First-principles data

PW6B95-D3(BJ)//ωB97X-D3(BJ) run on gas-phase oxidative addition RhCp(CO) + PH3 → RhH(PH2)Cp(CO) (remark: the same calculation in ωB97M-V missed its lab check on transition metals' reaction enthalpies) finished: enthalpy change from reactants to products at 298 K = -161.3 kJ mol⁻¹
CCSD(T)//ωB97X-D3(BJ) run on bimolecular oxidative-addition reaction between Ni(CO)3(g) and HF(g) producing NiHF(CO)3(g) (remark: the same calculation in ωB97M-V missed its lab check on transition metals' reaction enthalpies; a large T1 diagnostic; the path may end in a higher isomer of the product) finished: enthalpy change from reactants to products at 298 K = 81.6 kJ mol⁻¹
PW6B95-D3(BJ)//ωB97X-D3(BJ) run on gas-phase protolysis Nb((CH3)3CN)(N(CH3)2)3 + (CH3)3CNH2 → Nb((CH3)3CNH)((CH3)3CN)(N(CH3)2)2 + HN(CH3)2 (remark: the same calculation in ωB97M-V missed its lab check on transition metals' reaction enthalpies) finished: enthalpy change from reactants to products at 298 K = -1.5 kJ mol⁻¹
ωB97M-V//ωB97X-D3(BJ) run on homogeneous gas-phase silylation step HfI4 + SiHCl3 → Hf(SiCl3)I3 + HI (remark: not checked against measurements; an atom bridges the metal and another atom in the product) finished: enthalpy change from reactants to products at 298 K = 173.2 kJ mol⁻¹, molar Gibbs energy change on reaction at 100 °C and a pressure of 1 bar = 172.8 kJ mol⁻¹, molar Gibbs energy change on reaction at 200 °C and a pressure of 1 bar = 173.2 kJ mol⁻¹, molar Gibbs energy change on reaction at 300 °C and a pressure of 1 bar = 173.6 kJ mol⁻¹, molar Gibbs energy change on reaction at 400 °C and a pressure of 1 bar = 174.0 kJ mol⁻¹
PBE0-D3(BJ)//ωB97X-D3(BJ) (ωB97X-V for some structures) run on the gas-phase reaction MoOF4 + Si(OCH3)(OSiH3)3 → Mo(OSi(OSiH3)3)(CH3O)F4, second reactant: a molecular model of a methoxy group; surface modeled: silica (remark: not checked against measurements) finished: enthalpy change from reactants to products at 298 K = -29.0 kJ mol⁻¹
PW6B95-D3(BJ)//ωB97X-D3(BJ) run on gas-phase ligand-exchange reaction VCl4 + SiH3N(CH3)2 → V(N(CH3)2)Cl3 + SiH3Cl (remark: not checked against measurements) finished: enthalpy change from reactants to products at 298 K = -55.5 kJ mol⁻¹
ωB97M-V//ωB97X-D3(BJ) run on the gas-phase oxidative addition Ni(CO)3 + SiHCl3 → NiH(SiCl3)(CO)3 (remark: this method missed its lab check on transition metals' reaction enthalpies; the bond is only partly broken in the product) finished: enthalpy change from reactants to products at 298 K = -29.2 kJ mol⁻¹, molar Gibbs energy change on reaction at 100 °C and a pressure of 1 bar = 32.3 kJ mol⁻¹, molar Gibbs energy change on reaction at 200 °C and a pressure of 1 bar = 49.8 kJ mol⁻¹, molar Gibbs energy change on reaction at 300 °C and a pressure of 1 bar = 67.2 kJ mol⁻¹, molar Gibbs energy change on reaction at 400 °C and a pressure of 1 bar = 84.6 kJ mol⁻¹
PW6B95-D3(BJ)//ωB97X-D3(BJ) run on exchange reaction SnHCl3(g) + AlH3(g) → SnH2Cl2(g) + AlH2Cl(g) (remark: not checked against measurements) finished: enthalpy change from reactants to products at 298 K = -84.4 kJ mol⁻¹
ωB97M-V//ωB97X-D3(BJ) run on the gas-phase protolysis RuCl4 + CH3CH(CH3)OH → Ru(CH3CH(CH3)O)Cl3 + HCl (remark: this method missed its lab check on transition metals' reaction enthalpies; a ground state's spin is unsure) finished: enthalpy change from reactants to products at 298 K = 6.6 kJ mol⁻¹, molar Gibbs energy change on reaction at 100 °C and a pressure of 1 bar = 16.0 kJ mol⁻¹, molar Gibbs energy change on reaction at 200 °C and a pressure of 1 bar = 18.7 kJ mol⁻¹, molar Gibbs energy change on reaction at 300 °C and a pressure of 1 bar = 21.2 kJ mol⁻¹, molar Gibbs energy change on reaction at 400 °C and a pressure of 1 bar = 23.6 kJ mol⁻¹
PW6B95-D3(BJ)//ωB97X-D3(BJ) run on gas-phase ligand exchange Ru(CH3)Cp(CO)2 + Zn(C2H5)2 → Ru(C2H5)Cp(CO)2 + Zn(C2H5)(CH3) (remark: not checked against measurements) finished: enthalpy change from reactants to products at 298 K = -16.2 kJ mol⁻¹
r2SCAN-D4//ωB97X-D3(BJ) run on reaction of Sn(CH3)(NH2)3 with NH3 to form Sn(NH2)4 and CH4 in the gas phase finished: enthalpy change from reactants to products at 298 K = -26.5 kJ mol⁻¹